Fe₈ReCo₇ [I4/mmm] (close dopant pair) was studied in r2SCAN+rVV10, where its DOS within ~0.4 eV of E_F equals 0.451 states/eV per atom, its spin polarization around the Fermi energy equals -25.64 %, its total spin moment per cell equals 73.56 Bohr magnetons and its largest local spin magnetic moment μ_spin equals 3.151 Bohr magnetons.
Within HSE06+D3(BJ), a neutral S vacancy (site 2 of 4) in Hf3VS8 [P2/m] (24-atom cell) is found to have a DOS within ~0.4 eV of E_F of 0.182 states/eV per atom, a spin polarization around the Fermi energy of 46.17 %, a total spin moment per cell of 3.973 Bohr magnetons and a largest local spin magnetic moment μ_spin of 1.730 Bohr magnetons.
The Hf_Ti defect in C11b PdTi₂ (substitution level 1/18) was studied in HSE12s, where its DOS within ~0.4 eV of E_F equals 0.545 states/eV per atom.
The neutral Y_Mg defect in YMg₃ [Pm-3m] (32 atoms/cell) was studied in HSE06 hybrid DFT, where its DOS within ~0.4 eV of E_F equals 0.615 states/eV per atom.
Within vdW-DF3-opt2, the neutral V_As defect in Ba₅As₂ [P-1] (28 atoms/cell) is found to have a DOS within ~0.4 eV of E_F of 1.075 states/eV per atom.
Ag6Sn5 [C2/m] was studied in HSE06 hybrid DFT, where its DOS within ~0.4 eV of E_F equals 0.309 states/eV per atom.
The neutral Hᵢ defect in Pt₄Ru [I4/m] (30 atoms/cell) was studied in TM, where its DOS within ~0.4 eV of E_F equals 1.298 states/eV per atom.
PdSrSb [P6₃/mmc] was studied in BEEF-vdW, where its DOS within ~0.4 eV of E_F equals 0.754 states/eV per atom.
Within r2SCAN meta-GGA, the S_B defect in Cr23C6-type Al₃Co₂₀B₆ (substitution level 1/6) is found to have a DOS within ~0.4 eV of E_F of 0.804 states/eV per atom, a spin polarization around the Fermi energy of -49.18 %, a total spin moment per cell of 22.02 Bohr magnetons and a largest local spin magnetic moment μ_spin of 1.516 Bohr magnetons.
Within r2SCAN+SOC, the Cu_Ag defect in BiAgLa₂ [P4/mmm] (substitution level 1/8) is found to have a DOS within ~0.4 eV of E_F of 0.846 states/eV per atom.
Y substituting for Sr in SrGaSi [I41md] (1 in 10) was studied in rev-vdW-DF2, where its DOS within ~0.4 eV of E_F equals 0.388 states/eV per atom.
A neutral vanadium interstitial in V₂PtSe₆ [C2/m] (27 atoms/cell) was studied in r2SCAN+D3(BJ), where its DOS within ~0.4 eV of E_F equals 0.361 states/eV per atom, its spin polarization around the Fermi energy equals 71.29 %, its total spin moment per cell equals 11.09 Bohr magnetons and its largest local spin magnetic moment μ_spin equals 1.929 Bohr magnetons.
Within r2SCAN meta-GGA, Mn2CoAl3 [P4/mmm] is found to have a DOS within ~0.4 eV of E_F of 0.432 states/eV per atom, a spin polarization around the Fermi energy of -30.34 % and a largest local spin magnetic moment μ_spin of 2.888 Bohr magnetons.
RhIrLa₂Mg₄ [Amm2] was studied in HSE06 hybrid DFT, where its DOS within ~0.4 eV of E_F equals 0.516 states/eV per atom.
Within DFT-LDA, Al₃RhLa₃Ge₂ [P31m] is found to have a DOS within ~0.4 eV of E_F of 0.461 states/eV per atom.
Within OFR2, NbHf₃C₂Si₂ [P3m1] is found to have a DOS within ~0.4 eV of E_F of 0.407 states/eV per atom.